| formula | symmetry | case | functional | remark | result | expt. |
|---|---|---|---|---|---|---|
| CuAlSe2 (copper aluminium diselenide) | R3m | (11-20) surface plane, 9.9 Å thick film | HSE | - | calculated E_g 1.26 eV | bulk CuAlSe2 (chalcopyrite, I-42d): band gap 2.7 eV (direct) |
| Zr4GeSi | P4/mcc | neutral Ge-on-Si antisite, 24-atom cell | r2SCAN+SOC | - | DOS near E_F (about ±0.4 eV) 0.511 states/eV per atom | - |
| Ag8Cu | P-1 | - | r²SCAN | - | mean atomic volume 16.7 Å³/atom | - |
| TiCrMnAl(110) surface | F-43m | 8.4 Å thick film | r2SCAN+rVV10 | doubtful | magnetic moment per atom 1.21 μB/atom | - |
| Mo2Al(10-11) surface | P-3m1 | 6.6 Å thick film | r²SCAN | - | average nearest-neighbour interatomic distance 2.551 Å; z_max − z_min of the slab's atomic positions 5.450 Å; minimum interatomic distance 2.409 Å | - |
| δ′-dititanium nitride | - | silicon incorporated on the titanium sublattice, with 2.78% silicon | r²SCAN | - | DOS near E_F (about ±0.4 eV) 0.467 states/eV per atom | - |
| LiBaInCl6 | P312 | neutral O interstitial, 27-atom cell | HSE | - | calculated max. energy gap near E_F 4.614 eV; calculated gap between the highest occupied and lowest unoccupied levels 4.614 eV | - |
| BaMgAuZn | R3m | - | r2SCAN-L | - | DOS near E_F (about ±0.4 eV) 0.605 states/eV per atom | - |
| Ag2CuSbTe4(100) surface | I-42m | 12.4 Å thick film | SevenNet-l3i5 (machine-learned potential) | - | surface formation energy 0.26 J m-2 | - |
| Ba3La6CoCu2 | P-31m | - | PBEsol+DMFT | - | calculated E_g 0.00 eV | - |
| V2Te | P4/nmm | Br substituting for Te, 1 in 8 | r²SCAN | doubtful: it includes the strain energy of another functional's geometry | energy of substitution -0.06 eV | - |
| TaSnS4 | C2/m | 2D form, 1L | rVV10 | - | cleaving energy 0.39 J m-2 | - |
| FePt3Ni12 | Fmmm | gold incorporated on the nickel sublattice (next to 8 Ni and 4 Pt), site fraction 1/24 | GGA-PBEsol | - | energy of substitution 0.66 eV | - |
| Y2ScAg | P4/mmm | - | GGA-PBEsol | - | mean atomic volume 25.3 Å³/atom | - |
| La2SnO5 | Pbam | bismuth incorporated on the tin sublattice, site fraction 1/4 | SCAN | - | calculated max. energy gap near E_F 1.872 eV; calculated gap between the highest occupied and lowest unoccupied levels 0.000 eV | - |
| Rh2NiZn3 | P-3m1 | gallium incorporated on the zinc sublattice (next to 1 Ni, 7 Rh and 6 Zn), site fraction 1/18 | HSE | - | DOS near E_F (about ±0.4 eV) 0.263 states/eV per atom | - |
| MnCN2 | R-3m | Ge substituting for N, 1 in 16 | GGA-PBEsol | - | total magnetic moment per cell 0.937 μB; largest single-site spin moment (m_max) 4.127 μB | - |
| Ca3Mg3In2 | P-62m | neutral indium vacancy, simulation box of 24 atoms | DFT-LDA | - | DOS near E_F (about ±0.4 eV) 0.726 states/eV per atom | - |
| La3RuSn(010) surface | P2_1/m | 7.2 Å thick film | GGA-PBEsol | - | surface formation energy 1.04 J m-2 | - |
| RhPSe | P213 | - | HSE06+BSE | - | median energy of optical transitions 3.637 eV | - |
| NiMn2Te4 | I4_1/amd | aluminum incorporated on the nickel sublattice, site fraction 1/4 | GGA-PBEsol | - | DOS near E_F (about ±0.4 eV) 0.714 states/eV per atom; spin polarization P close to the Fermi level -8.71 %; total magnetic moment per cell 23.41 μB; largest single-site spin moment (m_max) 3.153 μB | - |
| CrSi | P4/nmm | (110) surface, 10.6 Å film | SCAN+rVV10 | doubtful: it includes the strain energy of another functional's geometry | surface formation energy 2.19 J m-2 | - |
| ordered In0.25Al0.75P | Pm | silicon incorporated on the aluminum sublattice (site 2 of 3), site fraction 1/12 | r²SCAN | - | energy of substitution 2.25 eV | - |
| L12-ordered CoPt3 | - | - | optB88-vdW | doubtful: it includes the strain energy of another functional's geometry | E_f -0.05 eV per atom | - |